{"formula": "the reaction CH3Cl* → CH3* + Cl* on Ni/Si-terminated NiSi(010) (axes b < a < c)", "xc": "rev-vdW-DF2", "remark": "this method missed its lab check", "activation energy from the adsorbed reactant [eV]": 0.71, "saddle-point energy with respect to the gaseous reactant [eV]": 0.33}
{"formula": "reaction Rh(CH2CHCHCH2)(Cp)* → Rh(Cp)* + CH2CHCHCH2* on Rh(211)", "xc": "rev-vdW-DF2", "remark": "this method missed its lab check; DFT didn't follow the whole path", "activation energy from the adsorbed reactant [eV]": 0.08, "saddle-point energy with respect to the gaseous reactant [eV]": -3.77}